Simulation summary

HSE06-D3(BJ)//r2SCAN+rVV10 predicts that the reaction Ni* + 2 Cl* + 2 iPrOH(g) → Ni vacancy + Ni(OiPr)2(g) + 2 HCl(g) at a top Ni atom (originally bonded to 5 Cl) on (10-14)-oriented NiCl2 surface (1.44 nm² cell) (remark: r2SCAN+rVV10 missed its lab check on which materials etch) has a ΔE_overall per atom removed of 4.79 eV.

rev-vdW-DF2//r2SCAN+rVV10 predicts that the etch reaction AlF3(s) + 2 PMe3(g) → AlF3(PMe3)2(g) of AlF3 (bulk) (space group R-3c) (remark: only r2SCAN+rVV10 has a lab check's verdict) has a ΔE_overall per atom removed of 0.77 eV.

r2SCAN+rVV10 predicts that the reaction Hf* + 4 F* + 2 Sn(acac)2(g) → Hf vacancy + HfF2(acac)2(g) + 2 SnF(acac)(g) at a top Hf atom (originally bonded to 6 F) on HfF4(100) (1.52 nm² cell) (remark: this method missed its lab check on which materials etch) has a ΔE_overall per atom removed of 2.61 eV.

rev-vdW-DF2//r2SCAN+rVV10 predicts that the etch reaction MgCl2(s) + THF(g) → MgCl2(THF)(g) of bulk MgCl2 (space group R-3m) (remark: only r2SCAN+rVV10 has a lab check's verdict) has a ΔE_overall per atom removed of 1.19 eV.